Simulation summary

amorphous 1:1:4 indium-gallium-zinc oxide, Ga atom (bonded to 4 O; 3.04 Å from the defect) at interstitial H (charge -1; as a hydroxyl; nearest metals Zn at 2.5 Å, In at 2.5 Å, Zn at 2.6 Å, Zn at 2.6 Å and In at 2.7 Å) by r²SCAN (remark: not checked against measurements; a learned potential made the glass; it may ionize in a larger cell; metals trap two of the electrons, and in HSE06 such forms are almost never as stable as charge +1; includes a lasting rearrangement of the glass; without the cell's charged background, about 0.2 eV higher per unit of positive charge; with the core hole its sign may differ) => ΔEB(Ga 1s, initial state) with respect to the pristine-film Ga average -0.26 eV, initial-state Ga 1s core-level shift (CLS) from the same atom's binding energy in the pristine structure 0.03 eV
gaseous SiCl3(OAc), name: (acetato)trichlorosilane by ωB97M-V//ωB97X-D3(BJ) => proportion of C 2p character in the extra electron's orbital in the optimised anion structure 50 %, proportion of O 2p character in the extra electron's orbital in the optimised anion structure 25 %, proportion of C 2s character in the extra electron's orbital in the optimised anion structure 7 %, proportion of H 1s character in the extra electron's orbital in the optimised anion structure 6 %, excess-electron orbital weight outside the occupied free-atom shells (relaxed anion) 4 %, r_rms (added-electron orbital, anion at its optimized geometry) 1.6 angstrom